First-principles data

At the PBEsol level, MgO4Sc2 [R3m, rhombohedral] shows a formation energy of -3.33 eV per atom. At the r²SCAN+SOC level, Ca3Zn3BiP2H3 [R3] shows a formation energy of -0.69 eV per atom. At the MS0 level, C4HfTaW2 [Cmmm, orthorhombic] shows a formation energy of -0.14 eV per atom. According to HSE06, BaCdO6SrTe [Cm, monoclinic] has a formation energy of -2.02 eV per atom.